First-principles data

Na2SO4 (Cmcm) was studied in r²SCAN, where its average on-site force constant of Na equals 51 N/m, its average on-site force constant of S equals 1263 N/m and its average on-site force constant of O equals 360 N/m.
Within r2SCAN+rVV10, AlGeSe3 (No. 162) is found to have an average on-site force constant of Al of 101 N/m, an average on-site force constant of Ge of 242 N/m and an average on-site force constant of Se of 123 N/m.
CaFe3O5 (Cmcm) was studied in r2SCAN+U, where its average on-site force constant of Ca equals 148 N/m, its average on-site force constant of Fe equals 207 N/m and its average on-site force constant of O equals 170 N/m.
Within r²SCAN, zinc-blende Sn0.5Ge0.5 is found to have an average on-site force constant of Sn of 151 N/m and an average on-site force constant of Ge of 150 N/m.